First-principles data

We ran harmonic transition-state theory on r2SCAN+rVV10//rev-vdW-DF2 on SiH2Cl2* → SiHCl2* + H* on I-precovered, Si-terminated TaSi2(10-12) (6.5 I/nm²) (in-plane cell area 1.53 nm²) (remark: the same calculation in rev-vdW-DF2 missed its lab check on clean surfaces' barriers; the surface itself rearranges; the layer rearranges into a higher form than its reference, and a lower one may exist; an adsorbed state may be short-lived; the barrier may be too high, as the path starts above the reactants' lowest state; the search may have missed a lower arrangement of the layer) and found that its log10 of the reverse rate coefficient in s⁻¹ per surface site at 300 °C, for unit coverages of the reacting species is -6.0.
When the etch step *In + *PH2 + HF(g) → *In-F + PH3(g) (HF turning PH2 into PH3; once the site has reacted with 2 HF) on bare (110)-oriented InP substrate (simulation cell of 1.47 nm²) is calculated with r2SCAN+rVV10 (remark: its k-points omit Γ, so the gap may be too wide), the energy of the highest occupied state of the initial slab, referenced to vacuum is -5.67 eV, the slab LUMO energy vs. vacuum before the reaction step is -3.75 eV, the vacuum-aligned highest occupied level of the product slab, free of gaseous products is -6.04 eV and the vacuum-aligned lowest unoccupied level of the product slab, free of gaseous products is -4.15 eV.